Simulation summary

r²SCAN predicts that Ca₃CuAu₆Ge₄ (Imm2) has a formation energy of -0.51 eV/atom.

r²SCAN gives Tl₂PbMgO₆ (R3) a field gradient Vzz (Pb) of 5.09 ×10²¹ V/m², a field gradient's asymmetry (Pb) of 0.00, a field gradient Vzz (Mg) of 0.28 ×10²¹ V/m², a field gradient's asymmetry (Mg) of 0.00, a quadrupole coupling size (Mg) of 1.34 MHz and a highest NQR line (Mg) of 0.402 MHz.

r²SCAN predicts that Ba3Zn4 (Cmcm) has a volume of 30.9 Å³/atom.

r²SCAN gives Y₂Bi₂O₇ (Fd3̄m) a net spin moment (with spin-orbit coupling) of 1.04 μB per formula unit.

r²SCAN gives AgBiO₃ (silver bismuthate) (R3̄) an elastic constant (C11) of 177 GPa, an elastic constant (C12) of 113 GPa, an elastic constant (C13) of 66.8 GPa, an elastic constant (C33) of 79.7 GPa, an elastic constant (C44) of 1.6 GPa and an elastic constant (C14) of 3.2 GPa.

r²SCAN predicts that Sr₂ZnGa₄Al₃ (P4̄m2) has a volume of 20.9 Å³/atom.

r²SCAN gives VWAsP (Pmn2₁) an elastic constant (C11) of 223 GPa, an elastic constant (C12) of 96.1 GPa, an elastic constant (C13) of 100 GPa, an elastic constant (C22) of 260 GPa, an elastic constant (C23) of 123 GPa and an elastic constant (C33) of 311 GPa.

r²SCAN predicts that LaY₂In₂ (P1̄) has an electrons per atom (filled shells, La 5d) of 2.2, a band centre from the Fermi level (filled shells, La 5d) of -1.43 eV, an electrons per atom (filled shells, La 4f) of 0.1, a band centre from the Fermi level (filled shells, La 4f) of -0.96 eV, an electrons per atom (filled shells, Y 4d) of 2.0 and a band centre from the Fermi level (filled shells, Y 4d) of -1.29 eV.

r²SCAN gives Ti₃W₂MoB₄ (Amm2) a unscreened plasma energy of free electrons of 3.92 eV, a least unscreened plasma energy over polarisations of 3.07 eV, a lowest plasmon of 23.09 eV, a sunlight absorbed by an opaque piece of 44 %, a daylight through a 10 nm film of 18 % and a width of hyperbolic range of 0.00 eV.

r²SCAN gives SrCu₆Ge₂ (P4/mmm) a volume of 15.4 Å³/atom.

r²SCAN gives HfTi₂NiPd₃As₄ (Pm) a resistivity times mean free path along worst axis of 231 ×10⁻¹⁶ Ω m².

r²SCAN predicts that VW₄Si₁₀ (I4/mmm) has a volume of 13.2 Å³/atom.